{"formula": "VTe4", "sg": "P4/mcc", "case": "Au(i)", "xc": "r2SCAN+rVV10", "Au–host binding energy for a single guest atom [eV]": -0.90, "relaxation volume of one Au interstitial [Å³]": 7.0, "net spin moment change of the simulation cell after inserting one gold atom [μ_B]": 7.07}